Relaxed structures from a DFT study of these cases:
- an O vacancy with added F near the interface of SiO2 on the polar faces of Al0.25Ga0.75N
- an O vacancy near the interface of SiO2 on the polar faces of Al0.25Ga0.75N

They can include metastable forms and reference structures, such as a clean host or a free molecule. Learned potentials proposed many of the starting structures, and made any amorphous part.

A periodic cell (Al20FGa59H6N75O72Si33, charge -1), relaxed in r2SCAN:
266
Lattice="11.4786 0 0 -0.4415 11.4701 0 0.8757 -0.6175 24.9292" pbc="T T T"
N 2.253 8.859 0.441
N 8.454 7.198 0.5
N 4.579 11.072 0.577
N 9.354 4.174 0.675
N 6.196 4.914 0.738
N 3.248 5.737 0.714
N 0.111 6.466 0.691
N 5.384 7.947 0.679
N 0.985 3.415 0.838
N 10.71 9.584 0.831
N 7.742 10.335 0.818
N 1.826 0.428 0.855
N 10.327 1.149 0.913
N 7.174 1.92 0.855
N 4.08 2.721 0.95
Ga 10.249 7.735 1.234
Ga 4.049 9.312 1.216
Ga 6.748 0.099 1.34
Ga 3.695 0.867 1.295
Ga 11.104 4.721 1.332
Ga 7.984 5.426 1.253
Ga 1.871 7.051 1.262
Ga 7.174 8.534 1.31
Al 1.003 10.085 1.284
Al 0.544 1.677 1.448
Ga 8.963 2.408 1.392
Ga 2.733 4 1.428
Al 4.972 6.194 1.375
Al 9.438 10.873 1.425
Ga 5.86 3.189 1.493
N 7.975 5.483 3.232
N 1.916 7.05 3.241
N 10.219 7.755 3.204
N 4.048 9.256 3.21
N 1.044 10.016 3.193
N 6.715 0.117 3.286
N 3.669 0.885 3.267
N 0.572 1.68 3.307
N 8.916 2.437 3.33
N 11.114 4.727 3.273
N 4.948 6.254 3.271
N 7.098 8.517 3.251
N 9.386 10.827 3.293
N 5.851 3.24 3.401
N 2.75 4.036 3.356
Ga 1.893 0.362 3.875
Ga 10.267 1.158 3.916
Ga 4.062 2.684 3.938
Ga 0.972 3.471 3.943
Ga 9.333 4.244 3.912
Al 6.258 5.012 3.917
Al 3.202 5.791 3.91
Ga 0.11 6.521 3.873
Ga 8.457 7.257 3.887
Al 5.362 8.024 3.873
Al 2.323 8.796 3.883
Ga 10.724 9.537 3.863
Ga 7.603 10.307 3.91
Ga 4.51 11.051 3.915
Ga 7.151 1.906 3.955
N 1.87 0.383 5.813
N 10.252 1.159 5.84
N 9.375 4.263 5.849
N 6.253 5.022 5.804
N 3.163 5.817 5.808
N 0.128 6.506 5.838
N 8.454 7.291 5.83
N 5.337 8.076 5.782
N 2.335 8.788 5.8
N 10.707 9.559 5.801
N 7.121 1.881 5.883
N 4.044 2.691 5.87
N 0.93 3.494 5.868
N 7.552 10.352 5.855
N 4.52 11.046 5.875
Ga 8.914 2.445 6.436
Ga 2.723 4.016 6.444
Al 11.115 4.756 6.435
Al 1.863 7.049 6.446
Ga 9.36 10.83 6.437
Al 6.688 0.128 6.464
Ga 3.626 0.885 6.488
Ga 0.547 1.666 6.463
Ga 5.825 3.234 6.477
Ga 8.01 5.511 6.506
Ga 4.941 6.295 6.517
Ga 10.232 7.79 6.454
Ga 7.105 8.55 6.494
Al 4.056 9.298 6.478
Ga 0.989 10.073 6.466
N 6.669 0.151 8.343
N 8.899 2.445 8.346
N 11.108 4.747 8.306
N 1.86 7.055 8.348
N 3.585 0.941 8.438
N 0.57 1.639 8.398
N 5.785 3.284 8.419
N 2.759 3.998 8.369
N 7.958 5.495 8.448
N 10.191 7.82 8.385
N 7.055 8.528 8.448
N 4.072 9.282 8.397
N 0.975 10.151 8.412
N 9.352 10.833 8.359
N 4.988 6.299 8.505
Al 4.041 2.737 8.942
Ga 11.528 6.539 8.948
Ga 10.225 1.164 8.959
Ga 7.12 1.95 8.978
Ga 0.973 3.476 8.966
Ga 9.345 4.227 8.993
Ga 7.571 10.338 8.978
Ga 4.482 11.093 9.042
Al 1.859 0.41 9.063
Al 6.253 4.999 9.136
Ga 3.191 5.768 9.06
Ga 8.438 7.286 9.107
Ga 2.266 8.859 9.055
Ga 10.685 9.591 9.071
Al 5.343 8.067 9.163
N 4.016 2.788 10.782
N 10.214 1.206 10.87
N 7.161 1.953 10.894
N 0.956 3.449 10.873
N 9.373 4.163 10.896
N 11.551 6.575 10.863
N 7.576 10.357 10.879
N 1.858 0.481 10.982
N 3.123 5.825 11.049
N 8.446 7.272 11.047
N 2.191 8.842 11.016
N 10.646 9.623 11.001
N 4.448 11.084 11.022
N 6.265 4.971 11.094
N 5.277 8.136 11.132
Al 1.779 7.073 11.264
Ga 3.672 1.039 11.438
Al 0.481 1.731 11.441
Ga 6.7 0.181 11.532
Al 8.904 2.432 11.49
Ga 11.143 4.753 11.457
Ga 9.313 10.906 11.487
Ga 5.762 3.118 11.566
Ga 2.678 3.971 11.646
Ga 8.118 5.442 11.702
Ga 10.229 7.823 11.734
Ga 7.151 8.604 11.666
Al 3.868 9.391 11.725
Ga 4.931 6.277 11.788
Ga 0.822 10.257 11.936
O 5.137 1.989 13.013
O 11.693 1.598 13.127
F 8.785 2.32 13.142
H 2.744 3.787 13.158
O 11.456 5.067 13.207
O 7.065 -0.013 13.277
H 10.472 7.86 13.251
O 3.126 9.632 13.324
O 8.768 5.239 13.39
O 7.621 8.979 13.404
O 5.078 6.097 13.61
O 9.269 11.062 13.559
Si 11.278 0.291 13.967
Si 7.67 10.479 13.98
Si 10.17 5.009 14.162
Si 5.311 2.164 14.628
O 6.459 3.322 14.827
O 3.354 7.552 14.94
Si 3.288 9.152 14.864
O 10.251 3.599 14.982
Si 4.305 6.25 15.015
O 3.839 2.541 15.184
O 3.214 5.066 15.224
O 10.296 6.227 15.262
O 4.73 9.739 15.253
O 5.706 0.876 15.503
O 11.105 1.005 15.45
O 7.219 10.548 15.542
O 1.293 3.126 15.584
Si 11.243 2.628 15.803
Si 2.814 3.615 15.801
O 2.07 9.538 15.893
Si 5.658 10.85 15.941
O 7.955 5.359 16.001
Si 7.256 3.869 16.128
O 5.303 6.377 16.333
Si 9.147 6.462 16.346
O 8.83 8.071 16.534
O 8.248 2.745 16.739
O 11.026 9.583 16.685
Si 1.096 9.355 17.184
O 6.101 4.069 17.258
O 10.774 2.8 17.373
O 3.034 3.701 17.386
Si 9.588 9.236 17.396
O 5.307 10.642 17.494
Si 5.782 5.594 17.698
O 8.626 10.51 17.744
O 9.678 6.058 17.821
Si 9.275 2.748 18.004
O 1.184 7.908 17.966
O 1.537 10.516 18.249
O 7.109 6.084 18.555
Si 3.242 4.559 18.715
O 4.527 5.552 18.706
O 9.156 1.403 18.877
O 10.039 8.772 18.893
Si 5.574 -0.446 19.042
O 8.829 3.969 19.005
O 1.968 5.52 18.959
Si 8.63 5.584 18.957
Si 8.612 -0.095 19.068
O 4.602 0.853 19.19
Si 1.509 7.025 19.311
O 7.062 -0.015 19.454
Si 1.79 -0.397 19.764
O 3.489 3.405 19.804
O 4.598 9.693 19.839
O 2.166 1.165 19.942
Si 3.651 1.832 20.087
O 2.721 7.798 20.056
Si 10.112 9.71 20.226
O 11.315 10.777 20.215
O 9.081 6.288 20.343
O 11.732 6.771 20.338
O 8.804 10.626 20.359
Si 3.385 9.102 20.747
O 2.289 10.286 20.812
Si 10.327 6.997 21.104
O 10.21 8.591 21.362
O 4.333 1.904 21.544
O 5.749 -0.263 22.105
O 3.678 8.675 22.296
Si 5.234 1.157 22.625
O 10.166 6.414 22.648
O 6.177 8.633 23.143
O 5.311 4.163 23.245
O 1.541 7.325 23.225
O 11.485 4.234 23.288
O 2.725 4.728 23.329
O 6.439 1.93 23.391
O 10.153 1.915 23.375
O 8.752 4.099 23.361
O 7.405 6.263 23.397
O 8.174 -0.556 23.547
O 1.52 0.898 23.477
O 4.687 6.6 23.524
O 8.758 8.338 23.528
Ga 5.992 10.361 23.533
Si 2.67 8.402 23.555
O 1.964 9.881 23.645
O 10.312 10.366 23.588
Ga 6.993 3.723 23.729
Ga 1.151 5.584 23.669
Si 8.961 6.756 23.687
O 4.104 0.66 23.757
Si 10.178 3.461 23.788
Si 4.177 5.082 23.843
Si 6.146 7.237 23.832
Ga 11.253 0.606 23.864
Si 2.68 -0.042 24.026
Si 8.841 9.867 23.973
H 1.89 2.792 24.741
H 11.533 9.057 24.739
H 8.006 1.276 24.759
H 5.041 2.159 24.866

A periodic cell (Al20FGa59H6N75O72Si33, net moment 1 μB), relaxed in r2SCAN:
266
Lattice="11.4786 0 0 -0.4415 11.4701 0 0.8757 -0.6175 24.9292" pbc="T T T"
N 2.295 8.831 0.447
N 8.49 7.168 0.489
N 4.622 11.055 0.581
N 9.402 4.147 0.681
N 6.239 4.885 0.746
N 3.295 5.708 0.719
N 0.159 6.436 0.704
N 5.418 7.925 0.682
N 1.033 3.384 0.849
N 10.75 9.554 0.846
N 7.781 10.321 0.842
N 1.875 0.406 0.87
N 10.372 1.125 0.93
N 7.223 1.896 0.868
N 4.132 2.688 0.953
Ga 10.29 7.701 1.233
Ga 4.092 9.293 1.214
Ga 3.742 0.839 1.307
Ga 11.153 4.688 1.34
Ga 8.03 5.396 1.255
Ga 1.92 7.021 1.268
Ga 7.216 8.509 1.305
Al 1.048 10.055 1.283
Ga 6.787 0.077 1.351
Ga 9.011 2.384 1.409
Ga 2.786 3.965 1.428
Al 5.019 6.165 1.376
Al 9.483 10.847 1.437
Al 0.591 1.647 1.462
Ga 5.908 3.161 1.503
N 8.036 5.434 3.242
N 10.276 7.707 3.211
N 4.109 9.215 3.217
N 1.104 9.971 3.199
N 6.775 0.078 3.302
N 3.729 0.844 3.282
N 0.627 1.634 3.324
N 11.171 4.675 3.285
N 5.01 6.205 3.278
N 1.976 6.998 3.255
N 7.161 8.473 3.253
N 9.446 10.785 3.309
N 8.975 2.394 3.352
N 5.91 3.194 3.416
N 2.81 3.984 3.362
Ga 1.953 0.317 3.875
Ga 10.326 1.113 3.933
Ga 9.394 4.197 3.931
Al 6.322 4.963 3.927
Al 3.267 5.733 3.91
Ga 0.166 6.466 3.874
Ga 8.516 7.207 3.888
Al 5.426 7.976 3.863
Al 2.386 8.746 3.879
Ga 10.783 9.489 3.86
Ga 7.662 10.262 3.914
Ga 4.573 11.009 3.917
Ga 7.211 1.862 3.971
Ga 4.124 2.639 3.951
Ga 1.034 3.424 3.951
N 1.947 0.327 5.819
N 6.332 4.955 5.826
N 3.242 5.734 5.814
N 0.193 6.428 5.848
N 8.526 7.223 5.839
N 5.419 8.008 5.774
N 2.414 8.718 5.805
N 10.779 9.494 5.806
N 10.323 1.1 5.867
N 7.196 1.824 5.907
N 4.12 2.63 5.894
N 1.002 3.428 5.883
N 9.447 4.197 5.88
N 7.625 10.293 5.87
N 4.601 10.992 5.883
Al 1.935 6.961 6.416
Ga 10.306 7.72 6.446
Ga 1.066 10.015 6.44
Ga 9.435 10.765 6.445
Al 6.767 0.072 6.481
Ga 3.705 0.82 6.49
Ga 0.624 1.605 6.473
Ga 8.984 2.381 6.467
Ga 5.903 3.169 6.5
Ga 2.787 3.939 6.466
Al 11.189 4.674 6.462
Ga 8.087 5.445 6.529
Ga 5.018 6.231 6.507
Ga 7.182 8.485 6.489
Al 4.151 9.238 6.451
N 1.94 6.931 8.316
N 6.761 0.093 8.375
N 0.663 1.553 8.416
N 8.979 2.362 8.392
N 2.818 3.891 8.407
N 11.191 4.633 8.352
N 10.28 7.734 8.386
N 7.143 8.449 8.446
N 4.198 9.212 8.367
N 1.087 10.073 8.396
N 9.445 10.748 8.377
N 3.682 0.858 8.454
N 5.871 3.203 8.461
N 8.047 5.417 8.49
N 5.072 6.223 8.506
Ga 0.125 6.439 8.931
Ga 2.394 8.735 8.895
Al 1.959 0.339 9.049
Ga 10.324 1.076 8.977
Ga 7.209 1.878 9.034
Al 4.124 2.649 8.96
Ga 9.426 4.139 9.037
Ga 3.288 5.659 9.036
Ga 10.794 9.505 9.037
Ga 7.658 10.256 8.99
Ga 4.58 11.016 9.046
Ga 1.041 3.357 9.059
Al 6.328 4.927 9.149
Ga 8.522 7.225 9.111
Al 5.441 7.987 9.159
N 4.096 2.69 10.803
N 2.388 8.647 10.82
N 10.322 1.117 10.881
N 0.167 6.45 10.852
N 7.663 10.256 10.881
N 1.978 0.351 11.011
N 7.268 1.881 11.004
N 1.008 3.268 11.017
N 9.444 4.063 10.976
N 3.22 5.691 11.028
N 10.867 9.513 10.983
N 6.324 4.905 11.114
N 8.543 7.227 11.059
N 4.549 10.994 11.063
Al 1.889 6.923 11.162
N 5.361 8.054 11.159
Ga 3.79 0.956 11.491
Al 9.033 2.309 11.48
Ga 11.226 4.654 11.526
Ga 1.177 9.987 11.549
Ga 6.83 0.061 11.58
Al 0.546 1.491 11.597
Ga 5.829 3.056 11.608
Al 3.945 9.29 11.644
Ga 9.45 10.76 11.585
Ga 2.764 3.867 11.676
Ga 8.165 5.399 11.672
Ga 10.354 7.734 11.713
Ga 7.242 8.551 11.724
Ga 4.99 6.202 11.814
O 5.122 2.002 13.079
O 2.568 9.688 13.072
O 11.672 0.917 13.245
H 2.817 3.79 13.197
H 10.572 7.844 13.228
O 7.142 0.042 13.349
F 9.327 1.967 13.326
O 11.409 5.159 13.26
O 8.706 5.243 13.388
O 7.534 8.966 13.496
O 5.018 6.075 13.65
Si 10.377 0.864 14.194
Si 10.103 5.267 14.184
Si 7.495 10.412 14.211
O 9.017 11.048 14.512
Si 5.239 2.343 14.674
O 3.413 7.825 14.668
Si 2.938 9.356 14.664
O 6.417 3.487 14.774
O 4.178 10.356 14.833
Si 4.201 6.44 14.99
O 3.766 2.814 15.16
O 10.154 3.983 15.166
O 10.127 6.56 15.19
O 3.028 5.342 15.28
O 5.668 1.127 15.642
O 10.755 1.538 15.591
O 6.683 10.356 15.627
O 1.19 3.386 15.711
Si 2.738 3.853 15.846
O 1.825 9.55 15.814
O 7.769 5.643 15.896
Si 5.225 11.001 15.883
Si 11.121 3.061 16.045
Si 7.14 4.134 16.08
Si 8.965 6.71 16.291
O 5.09 6.641 16.369
O 8.643 8.306 16.486
O 8.163 3.066 16.734
O 10.908 9.718 16.656
O 5.948 4.32 17.168
Si 0.944 9.431 17.181
Si 9.45 9.447 17.324
O 4.666 10.628 17.347
O 3.028 3.842 17.415
O 10.639 3.19 17.598
O 8.584 10.797 17.577
Si 5.603 5.813 17.698
O 9.474 6.231 17.755
O 1.045 7.973 17.925
Si 9.08 3.027 18.081
O 1.423 10.573 18.253
O 6.929 6.337 18.514
O 8.891 1.629 18.847
Si 3.137 4.662 18.782
O 4.403 5.68 18.766
O 9.826 8.955 18.829
Si 5.303 -0.395 18.891
Si 8.437 0.086 18.905
Si 8.436 5.829 18.937
O 6.853 -0.017 19.04
O 1.825 5.589 18.976
O 4.459 0.97 19.143
O 8.571 4.213 19.075
Si 1.373 7.112 19.285
Si 1.65 -0.337 19.779
O 4.425 9.8 19.812
O 3.351 3.485 19.857
O 2.065 1.213 19.993
O 2.606 7.859 20.011
Si 3.544 1.904 20.117
Si 9.901 9.882 20.167
O 8.595 10.82 20.224
O 11.144 10.909 20.17
O 8.906 6.533 20.303
O 11.574 6.944 20.287
Si 3.251 9.155 20.73
O 2.103 10.294 20.833
Si 10.182 7.172 21.071
O 10.004 8.766 21.314
O 4.303 1.916 21.54
O 5.798 -0.238 22.069
O 3.638 8.693 22.246
Si 5.239 1.164 22.599
O 10.114 6.488 22.57
O 5.357 4.194 23.224
O 1.565 7.303 23.231
O 6.145 8.637 23.151
O 11.477 4.279 23.276
O 2.756 4.693 23.341
O 6.436 1.938 23.379
O 10.204 1.911 23.374
O 8.783 4.102 23.376
O 7.399 6.253 23.391
O 1.553 0.875 23.495
O 4.674 6.611 23.535
Ga 6.017 10.377 23.512
O 8.205 -0.563 23.56
O 8.725 8.329 23.574
Si 2.699 8.378 23.553
O 10.34 10.345 23.619
O 4.136 0.623 23.741
Ga 7.021 3.718 23.729
Ga 1.193 5.566 23.678
Si 8.955 6.743 23.68
O 1.984 9.852 23.684
Si 10.211 3.456 23.792
Si 4.206 5.072 23.844
Si 6.148 7.235 23.832
Ga 11.285 0.589 23.88
Si 2.713 -0.067 24.04
Si 8.865 9.857 24
H 8.061 1.251 24.772
H 1.939 2.754 24.753
H 11.572 9.031 24.754
H 5.108 2.116 24.869

A periodic cell (Al20FGa59H6N75O72Si33, charge +1), relaxed in r2SCAN:
266
Lattice="11.4786 0 0 -0.4415 11.4701 0 0.8757 -0.6175 24.9292" pbc="T T T"
N 8.492 7.17 0.499
N 2.296 8.834 0.457
N 4.623 11.059 0.594
N 9.402 4.151 0.697
N 3.293 5.713 0.733
N 0.158 6.442 0.718
N 5.419 7.928 0.695
N 6.239 4.889 0.759
N 1.878 0.411 0.877
N 10.372 1.128 0.943
N 7.224 1.899 0.881
N 1.032 3.39 0.861
N 10.752 9.56 0.857
N 7.784 10.321 0.854
N 4.132 2.693 0.964
Ga 10.29 7.708 1.238
Ga 4.093 9.297 1.219
Ga 3.744 0.844 1.312
Ga 11.153 4.695 1.348
Ga 8.03 5.401 1.26
Ga 1.919 7.028 1.274
Ga 7.218 8.511 1.311
Al 1.051 10.062 1.288
Ga 6.791 0.08 1.356
Ga 9.013 2.387 1.416
Ga 2.785 3.97 1.435
Al 5.019 6.17 1.384
Al 9.484 10.851 1.447
Al 0.592 1.652 1.468
Ga 5.909 3.166 1.509
N 10.276 7.72 3.224
N 4.108 9.225 3.23
N 1.103 9.982 3.212
N 6.777 0.086 3.314
N 3.728 0.853 3.294
N 0.627 1.643 3.335
N 11.171 4.688 3.299
N 8.037 5.446 3.255
N 5.009 6.217 3.289
N 1.974 7.012 3.267
N 7.162 8.483 3.267
N 9.446 10.794 3.325
N 8.976 2.403 3.366
N 5.911 3.203 3.426
N 2.809 3.995 3.373
Ga 1.952 0.327 3.88
Ga 10.326 1.122 3.94
Ga 4.123 2.651 3.95
Ga 9.393 4.209 3.932
Al 6.321 4.975 3.926
Al 3.264 5.747 3.912
Ga 0.166 6.48 3.876
Ga 8.516 7.22 3.894
Al 5.425 7.987 3.868
Al 2.385 8.759 3.885
Ga 10.784 9.5 3.868
Ga 7.663 10.272 3.921
Ga 4.574 11.019 3.919
Ga 7.212 1.871 3.974
Ga 1.033 3.434 3.953
N 1.943 0.341 5.835
N 6.33 4.973 5.829
N 3.237 5.755 5.82
N 5.418 8.027 5.787
N 2.41 8.738 5.82
N 10.779 9.513 5.826
N 10.322 1.113 5.886
N 7.196 1.839 5.92
N 4.118 2.647 5.897
N 0.999 3.443 5.892
N 9.445 4.213 5.89
N 0.19 6.449 5.86
N 8.527 7.244 5.856
N 7.628 10.309 5.891
N 4.602 11.008 5.894
Al 1.932 6.982 6.421
Al 6.766 0.087 6.484
Ga 3.705 0.839 6.483
Ga 0.624 1.622 6.475
Ga 8.984 2.399 6.464
Ga 5.9 3.188 6.489
Ga 2.787 3.959 6.457
Al 11.188 4.697 6.457
Ga 8.083 5.464 6.521
Ga 5.014 6.248 6.503
Ga 10.307 7.739 6.454
Ga 7.179 8.502 6.493
Al 4.147 9.256 6.453
Ga 1.065 10.031 6.451
Ga 9.436 10.78 6.454
N 1.937 6.959 8.33
N 6.761 0.109 8.391
N 3.679 0.883 8.45
N 0.657 1.576 8.436
N 8.982 2.385 8.403
N 2.818 3.917 8.4
N 11.19 4.667 8.351
N 10.282 7.765 8.409
N 4.189 9.232 8.377
N 1.081 10.094 8.426
N 9.446 10.769 8.414
N 5.87 3.226 8.456
N 8.043 5.444 8.487
N 5.067 6.245 8.507
N 7.139 8.476 8.469
Al 4.121 2.674 8.947
Ga 0.129 6.465 8.938
Ga 2.393 8.756 8.915
Ga 10.324 1.11 8.964
Ga 7.201 1.908 9.019
Ga 1.044 3.395 9.037
Ga 9.426 4.175 9.018
Ga 3.283 5.683 9.033
Ga 7.648 10.275 8.986
Ga 4.564 11.04 9.037
Al 1.967 0.365 9.055
Al 6.323 4.951 9.138
Ga 8.521 7.243 9.109
Ga 10.802 9.522 9.05
Al 5.428 8.004 9.155
N 4.091 2.723 10.788
N 10.305 1.127 10.917
N 0.162 6.493 10.868
N 2.375 8.682 10.854
N 7.684 10.286 10.918
N 1.992 0.387 11.019
N 7.26 1.914 10.996
N 1.001 3.31 10.991
N 9.448 4.097 10.954
N 3.212 5.718 11.027
N 4.544 11.021 11.046
N 6.321 4.93 11.106
N 8.543 7.246 11.06
N 10.851 9.566 11.066
Al 1.887 6.952 11.187
N 5.353 8.078 11.158
Ga 9.443 10.795 11.392
Ga 6.795 0.105 11.548
Ga 3.812 1.002 11.528
Al 9.011 2.368 11.457
Ga 11.223 4.686 11.519
Al 0.578 1.55 11.564
Ga 5.813 3.089 11.592
Ga 1.202 10.039 11.586
Ga 2.761 3.895 11.664
Ga 8.156 5.415 11.666
Ga 10.342 7.734 11.749
Ga 7.22 8.536 11.703
Al 3.95 9.327 11.663
Ga 4.978 6.215 11.812
O 5.072 1.97 13.043
O 2.631 9.766 13.102
O 11.713 1.022 13.212
H 2.8 3.776 13.182
O 7.074 0.045 13.315
F 9.325 2.046 13.29
O 11.398 5.156 13.259
H 10.537 7.865 13.264
O 8.697 5.219 13.376
O 7.514 8.954 13.466
O 4.997 6.037 13.638
O 9.11 11.033 13.923
Si 10.396 0.946 14.095
Si 7.5 10.425 14.101
Si 10.09 5.237 14.183
O 3.287 7.724 14.584
Si 5.201 2.286 14.653
Si 2.987 9.3 14.674
O 6.393 3.418 14.754
O 4.367 10.1 14.866
Si 4.141 6.384 14.963
O 3.73 2.747 15.146
O 10.141 3.93 15.136
O 2.991 5.263 15.249
O 10.113 6.519 15.195
O 5.606 1.038 15.583
O 10.64 1.471 15.57
O 6.864 10.465 15.594
O 1.154 3.273 15.691
Si 2.696 3.782 15.835
O 1.892 9.555 15.829
O 7.749 5.61 15.872
Si 5.324 10.931 15.875
Si 11.078 3.002 16.039
Si 7.108 4.102 16.057
O 5.032 6.627 16.333
Si 8.947 6.673 16.293
O 8.657 8.276 16.497
O 10.934 9.671 16.638
O 8.127 3.041 16.73
O 5.899 4.305 17.118
Si 0.975 9.401 17.18
Si 9.486 9.402 17.342
O 4.796 10.567 17.345
O 2.972 3.802 17.401
O 10.603 3.145 17.582
O 8.631 10.761 17.594
Si 5.568 5.798 17.662
O 9.45 6.18 17.75
O 1.07 7.938 17.914
Si 9.043 2.999 18.081
O 1.436 10.544 18.252
O 6.903 6.308 18.479
O 4.372 5.66 18.727
O 8.882 1.6 18.843
Si 3.121 4.625 18.766
O 9.877 8.922 18.841
Si 5.348 -0.449 18.901
Si 8.468 0.048 18.923
Si 8.404 5.8 18.934
O 1.812 5.549 18.985
O 6.891 -0.068 19.089
O 4.483 0.909 19.124
O 8.534 4.183 19.075
Si 1.371 7.077 19.288
Si 1.68 -0.362 19.779
O 3.392 3.447 19.823
O 4.447 9.741 19.801
O 2.094 1.19 19.974
O 2.597 7.827 20.022
Si 3.579 1.866 20.094
Si 9.941 9.853 20.183
O 8.64 10.794 20.238
O 11.181 10.879 20.186
O 8.884 6.516 20.292
O 11.559 6.908 20.271
Si 3.266 9.118 20.731
O 2.142 10.279 20.829
Si 10.171 7.139 21.064
O 10.018 8.732 21.324
O 4.335 1.898 21.516
O 5.795 -0.252 22.081
O 3.645 8.666 22.25
Si 5.25 1.159 22.601
O 10.098 6.461 22.564
O 5.35 4.178 23.245
O 1.556 7.31 23.248
O 6.149 8.635 23.165
O 11.479 4.278 23.294
O 6.449 1.932 23.381
O 10.2 1.911 23.393
O 8.783 4.105 23.395
O 2.753 4.696 23.355
O 7.397 6.249 23.404
O 1.552 0.879 23.508
O 4.678 6.605 23.548
Ga 6.022 10.374 23.523
O 8.209 -0.565 23.575
O 8.734 8.324 23.584
Si 2.7 8.378 23.558
O 10.344 10.344 23.627
O 4.137 0.643 23.744
Ga 7.021 3.714 23.735
Ga 1.192 5.57 23.688
Si 8.955 6.736 23.685
O 2.002 9.859 23.685
Si 10.211 3.457 23.806
Si 6.149 7.233 23.844
Ga 11.285 0.589 23.887
Si 4.204 5.07 23.857
Si 2.72 -0.058 24.043
Si 8.87 9.853 24.008
H 8.064 1.255 24.784
H 1.937 2.76 24.765
H 11.572 9.038 24.765
H 5.103 2.12 24.879
